At the PBEsol level, SrZrPt2Zn2 [P-3m1] shows a (ρλ)_c of 28.64 10⁻¹⁶ Ω m².

At the HISS level, Ga4N2PAs [R3m] shows a calculated band-gap energy of 0.00 eV.